At the SevenNet-l3i5 (machine-learned potential) level, orthorhombic Cl3Cs2F2Zn (Amm2, orthorhombic) shows a compression modulus of 11 GPa.

At the rVV10 level, rhombohedral Br2Cl3IPb3 (R3, rhombohedral) shows a compression modulus of 18 GPa.